Relaxed structures from a DFT study of S on P's site in InAlP2 (P-4m2)

They can include metastable forms and reference structures, such as a clean host or a free molecule. Learned potentials proposed many of the starting structures, and made any amorphous part.

A periodic cell (Al12In12P23S, charge +1), relaxed in r2SCAN with forces of up to 0.10 eV/Å left:
48
Lattice="-4.0164 -8.0328 -5.6938 4.0164 -8.0328 5.6938 -8.0328 4.0164 5.6938" pbc="T T T"
Al -6.039 -6.026 -2.828
P -2.029 -12.06 -1.551
P -6.004 -8.031 -1.563
P -2.026 -8.037 -1.562
P -5.992 -4.021 -1.56
P -2.022 -4.016 -1.558
In -4.016 -8.032 0.011
In -8.001 -4.035 -0.001
In -4.009 -4.026 0.023
S 0.001 -14.06 1.548
P -8.024 -6.036 1.548
P -0.001 -6.024 1.549
P -8.044 -2.014 1.534
P -4.015 -10.039 1.554
P 0.001 -10.037 1.566
P -4.017 -6.033 1.563
P -4.032 -2.011 1.555
P -0.005 -2.012 1.564
Al -6.028 -10.036 2.834
Al -10.028 -6.029 2.838
Al -2.007 -6.024 2.849
Al -2.027 -2.01 2.847
Al -2.016 -10.04 2.853
Al -6.025 -6.026 2.853
Al -10.012 -2.01 2.871
Al -6.04 -2.01 2.853
P -5.993 -12.034 4.143
P -2.004 -8.032 4.141
P 1.992 -8.021 4.142
P -6.031 -4.019 4.142
P -2.01 -4.016 4.138
P -6.024 0.003 4.138
P -6.003 -8.045 4.152
In -8.033 -7.94 5.634
In -8.024 3.922 5.628
In -3.996 -8.021 5.704
In -0.014 -8.042 5.702
In -8.037 -4.008 5.684
In -4.019 -4.014 5.683
In -0.019 -4.006 5.698
In -8.031 -0.008 5.684
In -4.01 0.004 5.677
P -4 -6.013 7.246
P 0.019 -6.021 7.235
P -4.009 -2.003 7.228
Al -6.005 -6.022 8.536
Al -1.993 -6.023 8.542
Al -6.013 -2.006 8.517

A periodic cell (Al12In12P23S, charge -1), relaxed in r2SCAN with forces of up to 0.12 eV/Å left:
48
Lattice="-4.0164 -8.0328 -5.6938 4.0164 -8.0328 5.6938 -8.0328 4.0164 5.6938" pbc="T T T"
S -3.994 -5.96 -3.475
Al -2.088 -9.952 -2.901
Al -6.068 -5.997 -2.605
Al -1.938 -5.986 -2.571
P -2.099 -12.007 -1.705
P -1.963 -8.059 -1.465
P -1.967 -3.925 -1.451
P -6.062 -8.049 -1.446
P -6.076 -3.945 -1.437
In -3.979 -12.047 -0.026
In -3.999 -8.016 0.029
In -4.013 -3.969 0.039
In 0.034 -8.167 0.07
In -8.069 -8.038 0.073
In -8.105 -3.969 0.066
In 0.028 -3.824 0.076
P -0.001 -10.327 1.418
P -0.032 -1.68 1.449
P -3.97 -10.051 1.529
P -0.044 -6.001 1.458
P -8.058 -5.995 1.578
P -4.022 -5.997 1.56
P -8.095 -1.961 1.617
P -4.038 -1.964 1.596
Al -1.948 -10.08 2.808
Al -5.966 -10.048 2.817
Al -1.995 -6.011 2.83
Al 1.921 -6.029 2.783
Al -1.98 -1.938 2.829
Al -6.03 -6.009 2.853
Al -6.057 -1.985 2.887
P 1.901 -8.084 3.979
P -5.98 -12.058 4.083
P -5.977 -8.034 4.087
P -1.982 -8.046 4.102
P -1.979 -3.986 4.107
P -6.023 -4.01 4.157
P -6.023 0.031 4.167
In -8.105 -11.522 5.438
In -8.087 -8.548 5.461
In -4 -8.036 5.661
In 0.03 -8.043 5.672
In -3.984 -4.003 5.673
P -3.975 -6.031 7.215
P 0.097 -6.026 7.243
P -4.023 -2.028 7.273
Al -6.059 -6.092 8.44
Al -1.952 -6.027 8.515

A periodic cell (Al24In24P47S, charge +1), relaxed in r2SCAN:
96
Lattice="0 8.0328 11.3876 8.0328 -12.0491 0 8.0328 12.0491 0" pbc="T T T"
In 4.019 -4.018 -0.001
In 4.044 -0.012 0.007
In 8.036 -0.005 0
In 12.029 -0.01 0.006
In 4.043 4.026 0.007
In 8.036 4.016 0.006
In 12.029 4.025 0.008
P 4.003 2.007 1.543
P 12.065 2.006 1.544
S 8.035 -10.041 1.553
P 8.034 -6.034 1.567
P 4.021 -2.014 1.553
P 8.035 -2.016 1.551
P 12.047 -2.013 1.55
P 8.035 2.003 1.55
P 4.023 6.026 1.553
P 8.035 6.027 1.553
P 12.045 6.026 1.553
P 8.032 10.05 1.564
Al 6.011 -6.026 2.849
Al 10.055 -6.026 2.85
Al 6.028 -2.012 2.848
Al 10.04 -2.013 2.848
Al 6.023 2.007 2.849
Al 10.052 10.038 2.849
Al 2.04 2.008 2.879
Al 10.044 2.007 2.85
Al 14.031 2.008 2.876
Al 6.028 6.025 2.851
Al 10.039 6.025 2.852
Al 6.011 10.039 2.85
P 6.028 -4.021 4.14
P 10.043 -4.022 4.141
P 1.995 0.002 4.138
P 6.026 -0.002 4.138
P 10.044 -0.002 4.138
P 14.075 0.003 4.138
P 1.997 4.012 4.141
P 6.027 4.014 4.141
P 10.045 4.014 4.142
P 14.076 4.012 4.139
P 6.029 8.034 4.141
P 10.042 8.034 4.141
In 8.034 -4.021 5.689
In 4.022 0.006 5.688
In 8.035 0.002 5.688
In 12.048 0.005 5.689
In 4.024 4.01 5.694
In 8.035 4.015 5.695
In 12.05 4.011 5.692
In 4.02 8.029 5.69
In 8.035 8.029 5.696
In 12.051 8.029 5.691
In 8.035 12.049 5.714
In 8.036 16.065 5.716
P 8.034 -2.011 7.235
P 4.018 2.004 7.246
P 8.035 2.004 7.243
P 12.05 2.006 7.244
P 4.016 6.022 7.241
P 8.035 6.021 7.243
P 12.052 6.021 7.241
P 4.023 10.04 7.235
P 8.035 10.035 7.246
P 12.045 10.042 7.233
P 8.035 -6.02 7.251
P 8.033 14.057 7.254
Al 6.023 -2.008 8.518
Al 10.042 -2.008 8.518
Al 6.027 2.01 8.537
Al 10.04 2.009 8.537
Al 2.012 6.019 8.54
Al 6.026 6.018 8.539
Al 10.041 6.018 8.539
Al 14.055 6.019 8.538
Al 6.025 10.04 8.54
Al 10.042 10.04 8.54
Al 6.021 14.058 8.544
Al 10.043 14.057 8.544
P 6.004 -0.015 9.837
P 10.068 -0.015 9.837
P 2.011 4.017 9.838
P 6.027 4.01 9.837
P 10.045 4.009 9.836
P 14.06 4.018 9.839
P 2.036 8.046 9.836
P 6.032 8.03 9.83
P 10.04 8.03 9.831
P 14.037 8.045 9.835
P 6.034 12.048 9.835
P 10.039 12.048 9.835
In 8.035 0.103 11.312
In 8.036 19.981 11.311
In 8.036 4.018 11.383
In 12.051 4.014 11.386
In 8.036 16.06 11.386

A periodic cell (Al24In24P47S, charge -1), relaxed in r2SCAN:
96
Lattice="0 8.0328 11.3876 8.0328 -12.0491 0 8.0328 12.0491 0" pbc="T T T"
In 8.024 -4.173 0.048
In 4.01 -4.018 0.005
In 12.033 -4.016 0.002
In 3.992 0.005 0.029
In 8.021 -0.021 0.034
In 12.053 0.003 0.021
In 3.989 4.013 0.015
In 12.059 4.014 0.011
In 8.019 8.197 0.028
P 8.02 -6.313 1.433
P 8.015 10.327 1.434
P 8.021 -2.077 1.535
P 8.021 6.09 1.51
P 3.995 -2.011 1.562
P 12.042 -2.011 1.559
P 3.95 2.015 1.6
P 8.025 2.021 1.555
P 12.101 2.011 1.592
P 3.993 6.023 1.554
P 12.047 6.02 1.557
S 8.026 -10.007 2.232
Al 6.065 -6.064 2.801
Al 9.975 -6.071 2.8
Al 6.015 -2.027 2.842
Al 10.022 -2.026 2.844
Al 10.046 2.002 2.846
Al 6.021 6.041 2.822
Al 10.017 6.039 2.823
Al 6.058 10.088 2.802
Al 9.974 10.09 2.799
Al 6.003 2.005 2.851
Al 2.062 2.016 3.104
Al 13.986 2.017 3.101
P 10.002 -4.051 4.111
P 6.027 -4.046 4.117
P 6.025 -0.013 4.141
P 10.025 -0.011 4.143
P 6.031 4.028 4.123
P 10.017 4.024 4.119
P 6.035 8.058 4.097
P 9.996 8.06 4.093
P 2.039 -0.048 4.232
P 14.006 -0.049 4.231
P 2.044 4.075 4.24
P 14.002 4.081 4.234
In 4.01 8.022 5.637
In 12.017 8.018 5.638
In 8.017 -4.017 5.703
In 4.049 -0.022 5.742
In 8.025 -0.008 5.712
In 11.998 -0.013 5.744
In 8.026 4.019 5.692
In 11.983 4.046 5.721
In 16.054 4.028 5.722
In 4.067 4.058 5.731
In 8.018 8.034 5.684
In 8.023 12.044 5.722
P 4.003 2.024 7.247
P 8.022 2.017 7.248
P 12.035 2.027 7.25
P 8.02 6.03 7.247
P 11.999 6.044 7.247
P 4.017 10.004 7.228
P 12.009 9.997 7.226
P 8.02 -6.016 7.266
P 8.018 -2.016 7.27
P 4.037 6.058 7.254
P 8.021 10.024 7.259
P 8.02 14.058 7.263
Al 5.96 -2.027 8.527
Al 10.069 -2.03 8.538
Al 6.003 2.032 8.543
Al 10.035 2.025 8.545
Al 2.016 6.012 8.537
Al 14.017 6.008 8.526
Al 6.011 10.028 8.549
Al 6.025 6.043 8.569
Al 10.012 6.038 8.568
Al 10.021 10.027 8.557
Al 6.008 14.057 8.56
Al 10.028 14.059 8.56
P 5.956 0.014 9.771
P 10.088 0.012 9.78
P 14.046 4.021 9.846
P 2.053 7.998 9.802
P 13.981 7.999 9.782
P 6.002 12.036 9.842
P 10.042 12.04 9.846
P 1.995 4.019 9.85
P 6.029 4.026 9.853
P 10.015 4.021 9.852
P 6.017 8.044 9.874
P 10.026 8.037 9.875
In 8.011 -3.492 11.188
In 8.019 -0.539 11.18
In 8.02 12.075 11.382

A periodic cell (Al12In12P23S, charge +1), relaxed in HSE06:
48
Lattice="-4.0164 -8.0328 -5.6938 4.0164 -8.0328 5.6938 -8.0328 4.0164 5.6938" pbc="T T T"
Al -6.049 -6.027 -2.818
P -2.023 -12.056 -1.552
P -6.01 -8.034 -1.557
P -2.024 -8.037 -1.556
P -6.004 -4.02 -1.556
P -2.02 -4.019 -1.556
In -4.017 -8.031 0.014
In -8.012 -4.031 0.004
In -4.011 -4.021 0.019
P -4.015 -10.042 1.549
P -8.026 -6.033 1.546
P -0.003 -6.024 1.546
P -8.041 -2.011 1.534
P -4.026 -2.008 1.549
S 0.001 -14.057 1.557
P -0.001 -10.037 1.559
P -4.014 -6.028 1.555
P -0.005 -2.011 1.553
Al -6.025 -10.038 2.835
Al -10.031 -6.025 2.837
Al -6.022 -6.023 2.848
Al -2.023 -2.012 2.847
Al -2.016 -10.039 2.852
Al -2.007 -6.026 2.852
Al -10.005 -2.013 2.875
Al -6.033 -2.012 2.851
P -5.998 -12.039 4.142
P -6.007 -8.042 4.148
P -2.004 -8.034 4.146
P 1.999 -8.024 4.141
P -6.028 -4.019 4.144
P -2.013 -4.016 4.141
P -6.022 0.001 4.138
In -8.03 -7.935 5.628
In -8.023 3.92 5.625
In -4 -8.023 5.703
In -0.006 -8.04 5.7
In -8.032 -4.006 5.686
In -4.019 -4.013 5.689
In -0.015 -4.007 5.694
In -8.027 -0.012 5.683
In -4.014 0.002 5.684
P -4.003 -6.016 7.242
P 0.019 -6.02 7.231
P -4.01 -2.004 7.232
Al -6.008 -6.026 8.536
Al -1.995 -6.027 8.54
Al -6.016 -2.006 8.52

A periodic cell (Al12In12P23S, charge -1), relaxed in HSE06 with forces of up to 0.11 eV/Å left:
48
Lattice="-4.0164 -8.0328 -5.6938 4.0164 -8.0328 5.6938 -8.0328 4.0164 5.6938" pbc="T T T"
S -3.996 -5.961 -3.464
Al -2.097 -9.956 -2.908
Al -6.068 -5.997 -2.599
Al -1.942 -5.985 -2.564
P -2.092 -12.005 -1.697
P -1.954 -8.067 -1.462
P -6.062 -8.06 -1.447
P -6.074 -3.934 -1.44
P -1.956 -3.917 -1.449
In -3.98 -12.05 -0.027
In -3.996 -8.01 0.026
In -4.008 -3.972 0.031
In 0.032 -8.183 0.087
In -8.102 -3.969 0.065
In 0.026 -3.815 0.096
P -0.002 -10.365 1.396
P -0.035 -6.005 1.448
P -0.027 -1.646 1.425
P -3.971 -10.049 1.523
P -8.061 -5.999 1.574
P -4.013 -5.99 1.558
P -8.102 -1.959 1.613
P -4.034 -1.971 1.587
Al -1.938 -10.072 2.796
Al -5.967 -10.047 2.824
Al -6.026 -6.003 2.849
Al -1.986 -6.013 2.833
Al 1.922 -6.031 2.793
Al -1.967 -1.944 2.814
Al -6.057 -1.984 2.882
P 1.911 -8.088 3.992
P -5.984 -12.063 4.089
P -5.98 -8.026 4.091
P -1.984 -8.047 4.114
P -1.987 -3.984 4.115
P -6.033 -4.007 4.166
P -6.039 0.031 4.174
In -8.103 -11.501 5.43
In -8.088 -8.566 5.447
In -4.004 -8.028 5.668
In 0.033 -8.042 5.673
In -3.991 -4.003 5.678
In -4.058 -0.01 5.765
P -3.984 -6.025 7.221
P 0.1 -6.028 7.239
P -4.025 -2.03 7.276
Al -6.075 -6.087 8.435
Al -1.951 -6.03 8.512

A periodic cell (Al12In12P23S, charge +1), relaxed in DD-RSH-CAM:
48
Lattice="-4.0164 -8.0328 -5.6938 4.0164 -8.0328 5.6938 -8.0328 4.0164 5.6938" pbc="T T T"
Al -6.039 -6.026 -2.827
P -2.029 -12.06 -1.557
P -6.004 -8.032 -1.568
P -2.026 -8.038 -1.567
P -5.992 -4.022 -1.565
P -2.022 -4.016 -1.564
In -4.015 -8.032 0.012
In -8 -4.035 0
In -4.008 -4.025 0.024
P -8.045 -2.014 1.538
S 0.001 -14.06 1.551
P -4.016 -10.038 1.558
P 0 -10.036 1.57
P -8.025 -6.035 1.552
P -4.017 -6.033 1.566
P -0.002 -6.023 1.553
P -4.033 -2.01 1.559
P -0.006 -2.011 1.567
Al -6.028 -10.037 2.834
Al -10.028 -6.029 2.838
Al -2.007 -6.025 2.849
Al -2.028 -2.011 2.848
Al -2.017 -10.04 2.853
Al -6.025 -6.027 2.853
Al -10.012 -2.011 2.871
Al -6.041 -2.011 2.854
P -5.993 -12.035 4.138
P -6.004 -8.045 4.146
P -2.004 -8.033 4.135
P 1.992 -8.021 4.137
P -6.031 -4.02 4.137
P -2.01 -4.016 4.133
P -6.024 0.003 4.132
In -8.032 -7.94 5.635
In -8.023 3.922 5.629
In -3.995 -8.021 5.705
In -0.012 -8.042 5.703
In -8.036 -4.007 5.685
In -4.018 -4.014 5.684
In -0.018 -4.006 5.699
In -8.029 -0.007 5.685
In -4.009 0.004 5.678
P -4 -6.013 7.25
P 0.019 -6.021 7.239
P -4.009 -2.002 7.232
Al -6.005 -6.023 8.537
Al -1.993 -6.023 8.543
Al -6.013 -2.007 8.517

A periodic cell (Al12In12P23S, charge -1), relaxed in DD-RSH-CAM with forces of up to 0.12 eV/Å left:
48
Lattice="-4.0164 -8.0328 -5.6938 4.0164 -8.0328 5.6938 -8.0328 4.0164 5.6938" pbc="T T T"
S -3.997 -5.961 -3.471
Al -2.097 -9.955 -2.909
Al -6.064 -5.998 -2.601
Al -1.946 -5.985 -2.566
P -2.089 -12.003 -1.703
P -6.062 -8.06 -1.454
P -1.953 -8.066 -1.469
P -1.955 -3.917 -1.456
P -6.075 -3.934 -1.447
In -3.978 -12.05 -0.026
In -3.996 -8.009 0.025
In -4.008 -3.972 0.029
In 0.032 -8.185 0.088
In -8.104 -3.969 0.065
In 0.026 -3.813 0.096
P -0.002 -10.369 1.401
P -0.028 -1.642 1.43
P -3.972 -10.049 1.53
P -0.035 -6.005 1.452
P -8.061 -6 1.58
P -4.012 -5.989 1.563
P -8.105 -1.958 1.618
P -4.035 -1.972 1.593
Al -1.938 -10.071 2.796
Al -5.968 -10.047 2.829
Al -1.985 -6.013 2.833
Al 1.922 -6.031 2.796
Al -1.967 -1.944 2.813
Al -6.026 -6.002 2.85
Al -6.06 -1.984 2.881
P 1.914 -8.09 3.986
P -5.989 -12.065 4.086
P -5.983 -8.024 4.088
P -1.983 -8.047 4.109
P -1.985 -3.984 4.109
P -6.033 -4.006 4.16
P -6.039 0.03 4.168
In -8.105 -11.505 5.437
In -8.09 -8.562 5.453
In -4.003 -8.028 5.668
In 0.035 -8.043 5.673
In -3.99 -4.003 5.678
In -4.058 -0.012 5.765
P -3.983 -6.025 7.226
P 0.103 -6.029 7.245
P -4.025 -2.031 7.284
Al -6.074 -6.088 8.433
Al -1.949 -6.031 8.512
